In2Se (space group P-3m1)
functional: PBEsol
stiffness matrix element C13: 33.24 GPa
stiffness matrix element C33: 61.50 GPa
stiffness matrix element C44: 27.88 GPa
Poisson's ratio (Voigt–Reuss–Hill average): 0.297
aggregate compressional wave velocity V_P: 3.032 km s⁻¹
aggregate shear-wave velocity V_S: 1.630 km s⁻¹

Au2Te2S (space group C2/m)
functional: HISS+SOC
volume per atom: 29.2 Å³ per atom

RuB2-type OsB2, +2% biaxial strain in the (001) plane, other dimensions held
functional: rMS-RPBEl
density of states N(E) averaged over approximately E_F ± 0.2 eV: 0.204 states/eV per atom
E_strain: 16.17 meV atom⁻¹
mean biaxial stress (tension positive): 13.64 GPa

Cd5Hg2S6Se (space group Imm2)
functional: r2SCAN
volume per atom: 26.0 Å³ per atom